Relaxed structures from a DFT study of the reaction WCl5* → WCl4* + Cl* on Si-terminated tetragonal WSi2(112) precovered with 7.2 H per nm²

They can include metastable forms and reference structures, such as a clean host or a free molecule. Learned potentials proposed many of the starting structures, and made any amorphous part.

A slab (H9Si60W24), relaxed in rev-vdW-DF2 with the first 48 atoms held:
93
Lattice="12.8777 0 0 -3.2607 9.6582 0 0 0 25" pbc="T T F"
Si 3.079 3.092 6
Si 9.518 3.092 6
Si -0.154 6.311 6
Si 6.285 6.311 6
Si 3.051 9.531 6
Si 9.49 9.531 6
Si 5.51 2.3 6.67
Si 11.949 2.3 6.67
Si 2.276 5.519 6.67
Si 8.715 5.519 6.67
Si -0.957 8.739 6.67
Si 5.482 8.739 6.67
W 1.479 1.485 7.322
W 7.918 1.485 7.322
W 4.685 4.705 7.322
W 11.124 4.705 7.322
W 1.451 7.924 7.322
W 7.89 7.924 7.322
Si 3.887 0.671 7.973
Si 10.326 0.671 7.973
Si 0.654 3.89 7.973
Si 7.093 3.89 7.973
Si 3.86 7.109 7.973
Si 10.299 7.109 7.973
Si 3.085 3.098 8.643
Si 9.524 3.098 8.643
Si -0.148 6.317 8.643
Si 6.29 6.317 8.643
Si 3.057 9.537 8.643
Si 9.496 9.537 8.643
W 5.493 2.283 9.294
W 11.932 2.283 9.294
W 2.26 5.503 9.294
W 8.699 5.503 9.294
W -0.973 8.722 9.294
W 5.465 8.722 9.294
Si 1.462 1.468 9.946
Si 7.901 1.468 9.946
Si 4.668 4.688 9.946
Si 11.107 4.688 9.946
Si 1.435 7.907 9.946
Si 7.874 7.907 9.946
Si 3.893 0.676 10.616
Si 10.332 0.676 10.616
Si 0.66 3.896 10.616
Si 7.099 3.896 10.616
Si 3.866 7.115 10.616
Si 10.304 7.115 10.616
W 3.076 3.078 11.308
W 9.508 3.088 11.298
W -0.138 6.297 11.32
W 6.265 6.306 11.298
W 3.038 9.524 11.312
W 9.472 9.548 11.294
Si 2.307 5.471 11.835
Si -0.957 8.716 11.838
Si 5.511 2.293 11.894
Si 11.935 2.291 11.888
Si 8.694 5.516 11.88
Si 5.475 8.734 11.886
Si 11.075 4.688 12.724
Si 1.427 7.979 12.698
Si 1.429 1.498 12.761
Si 7.885 1.488 12.784
Si 4.675 4.708 12.772
Si 7.852 7.913 12.767
W 10.326 0.687 13.237
W 0.657 3.904 13.247
W 7.116 3.914 13.24
W 3.896 7.129 13.23
W 10.29 7.132 13.157
W 3.907 0.688 13.271
Si 3.024 3.106 13.895
Si 9.464 3.123 13.888
Si 6.248 6.329 13.894
Si 9.371 9.548 13.913
Si 3.016 9.557 13.911
Si -0.356 6.28 13.953
Si 1.949 5.963 14.197
Si -1.215 8.993 14.239
Si 5.324 2.585 14.525
Si 11.756 2.556 14.514
Si 8.568 5.811 14.514
Si 5.325 8.959 14.518
H 9.997 0.628 14.957
H 3.667 0.77 15.012
H 0.4 3.821 14.979
H 6.851 3.78 14.967
H 3.485 6.941 14.971
H 11.762 2.414 16.008
H 5.328 2.456 16.019
H 8.566 5.698 16.017
H 5.329 8.819 16.012
